Computed values

Q: What does PBE give for Ba2AgGe (Pmmn)?
A: The E_f is -0.40 eV atom⁻¹.